HfN (hafnium mononitride) [#225], solute Ge atoms, chemical potentials bounded by the elemental phases or spontaneous vacancy formation, competing compounds not considered by optB86b-vdW on r2SCAN geometries (remark: the same calculation in r2SCAN missed its lab check) => equilibrium Ea for Hf-vacancy-assisted diffusion from the ground-state site, Hf-rich 6.84 eV, equilibrium activation energy for diffusion by the N vacancy mechanism, relative to its most stable site (Hf-rich limit) 3.41 eV, equilibrium activation energy for diffusion by the Hf vacancy mechanism, relative to its most stable site (N-rich limit) 3.31 eV, equilibrium Ea for N-vacancy-assisted diffusion from the ground-state site, N-rich 6.51 eV
HfC (hafnium monocarbide) [#225], solute Cr atoms, chemical potentials bounded by the elemental phases or spontaneous vacancy formation, competing compounds not considered by DFT-r2SCAN (remark: this method missed its lab check; this route is in doubt) => equilibrium Ea for Hf-vacancy-assisted diffusion from the ground-state site, Hf-rich 12.39 eV, equilibrium activation energy for diffusion by the Hf vacancy mechanism, relative to its most stable site (C-rich limit) 10.95 eV